First-principles data

formula  symmetry  system  theory  result
YO(NO₃)  Pcca, no. 54  -  r2SCAN+rVV10  mean Bader charge (Y) 2.26 e; mean Bader charge (N) 0.93 e; mean Bader charge (O) -0.80 e
Y4MgRu2Cu  R-3m  -  r2SCAN meta-GGA  nearest neighbours (Y–Cu) 2.91 Å; nearest neighbours (Y–Ru) 2.97 Å; nearest neighbours (Y–Mg) 3.06 Å
Ag₂TeSe₂S  Cmc2₁, no. 36  -  r2SCAN+rVV10  volume 27.3 Å³/atom
HfCoNiSn  F-43m  119Sn Mössbauer spectrum  r2SCAN meta-GGA  isomer shift against CaSnO3 or SnO2 (Sn) 1.17 mm/s; quadrupole splitting (Sn) 0.15 mm/s; field gradient Vzz (Sn) -1.77 ×10²¹ V/m²; field gradient's asymmetry (Sn) 0.00
Ba₄Al₃Si₅  P6̄m2, no. 187  -  r2SCAN meta-GGA  mean Bader charge (Ba) 1.16 e; mean Bader charge (Al) 1.21 e; mean Bader charge (Si) -1.65 e
Ti₄PSe₅  C2/m, no. 12  -  r2SCAN meta-GGA  permittivity at 633 nm (ε1) 1.9; permittivity at 633 nm (ε2) 13
CsCuZnSe₂  Cmme, no. 67  -  r2SCAN+rVV10  distance to the next valence band 0.16 eV
CaScMg₂Au₄  R3̄m, no. 166  -  r2SCAN meta-GGA  states at the Fermi level 0.51 per eV per atom